Calculated properties

Crystal & Symmetry & Case & Functional & Result \\
\hline
Sr$_4$CaTe$_5$ & I4/mmm, tetragonal & neutral vacancy on the Sr sublattice (V$_\text{Sr}$) (site 2 of 2), 30-atom cell & r²SCAN & mean outward shift of the defect site's first shell of neighbours -0.019 Å; largest shift of a host atom 0.098 Å \\
La2Ir4Sn3Sb & C222 & Gd substituting for La, 1 in 6 & BEEF-vdW & density of states within about 0.4 eV of the Fermi level 0.624 states/eV per atom; spin polarisation near the Fermi level -18.87 %; net spin moment of the cell 7.016 μB; largest spin moment on one atom 6.724 μB \\
(1 1 0)-oriented TiVMoCo surface & P4mm, tetragonal & 10.6 Å film & HSE & work function 4.4 eV \\
zincblende HgS & - & Ag substitutional on Hg (Ag$_\text{Hg}$), 1 in 27 & GGA-PBEsol & substitution energy 0.7 eV \\
Ba$_2$FeO$_2$F$_2$ & I4/mmm, tetragonal & - & PBEsol+DMFT & largest lasting moment of a d shell in the paramagnet 3.815 μB; largest instantaneous moment of a d shell 3.840 μB \\
Cu$_2$Sn$_2$P$_3$Sb & C2, monoclinic & - & r²SCAN & formation energy 0.0 eV/atom \\
AcLaTl$_2$Se$_4$ & P2/m, monoclinic & - & HSE & volume 34 Å³/atom \\
TbTi2Ga4 & I4/mmm & (101) surface, 4.2 Å film & GGA-PBEsol & magnetic moment 1.1 μB/atom \\
Hf$_2$ZnIn & P4/mmm, tetragonal & - & GGA-PBEsol & volume 19 Å³/atom \\
6H-BaRuO3 & P63/mmc & Se substituting for O (site 2 of 2), 1 in 18 & optB86b-vdW & density of states within about 0.4 eV of the Fermi level 0.720 states/eV per atom \\
Ba$_3$Ga$_2$Si$_4$ & C2/m, monoclinic & - & r²SCAN & lattice constant a 12.58 Å; lattice constant b 4.208 Å; lattice constant c 8.865 Å \\
ScTi$_3$Co$_4$Ni$_4$ & Cm, monoclinic & - & SOGGA & magnetic moment 0.2 μB/atom \\